Calculated properties

Formula & Space group & System & Method & Remark & Result \\
\hline
CoIn$_6$Bi$_2$ (10$\bar{1}$0) surface & No. 189 & 20.7 Å thick film & DFT-HSE06 & doubtful & N(E) within ~0.2 eV of E$_F$ 0.408 states/eV per atom \\
Ba$_3$Bi$_2$ & No. 164 & - & DFT (LDA) & - & formation energy -0.96 eV atom⁻¹ \\
Co2Pd3Ni2 & R3m & Cu substituting for Co (next to 6 Co and 6 Pd), 12.5% Cu & DFT-PBEsol & - & cell parameter a 2.622 angstrom; unit cell dimension c 43.95 angstrom; avg. dopant–NN distance (12 neighbors) 2.611 angstrom; relative variation of the volume per atom 0.225 % \\
Ta$_2$WMn & - & (100) surface slab, roughly 9 Å in thickness, corresponding to a {110} face of the cubic parent & DFT-PBEsol & - & work function 4.73 eV \\
La$_6$PSb$_5$ & No. 12 & - & MACE-MPA-0 (machine-learned potential) & - & B$_0$ 51 GPa \\
Pd$_2$Au$_3$Sn$_2$ (010) surface & No. 12 & 8.7 Å thick film & DFT-PBEsol & - & γ$_{surf}$ 1.13 J/m² \\
Ag$_2$SnSe$_3$ (010) surface & No. 43 & 19.2 Å thick film & DFT-r2SCAN & doubtful: it includes the strain energy of another functional's geometry & γ$_{surf}$ 0.32 J/m² \\
Pt$_2$NiCu$_3$ & No. 12 & - & DFT-PBEsol & - & average volume per atom 12.5 Å³/atom \\